DFT results

With r²SCAN+rVV10, we obtain for SiH2Me2 adsorbed on α-cristobalite SiO2(101) with 4.9 single silanols per nm² (molecularly adsorbed at 0.61 per nm²) a shortest nonbonded distance from adsorbate H to surface H of 1.72 Å and a largest change in Si-H bond length on adsorption of 0.014 Å.